DFT results

formula; space group; theory; energy of formation [eV per atom]
alpha-NbPd3; -; PBEsol; -0.47
Ni3AgIn8; #89; PBE; -0.08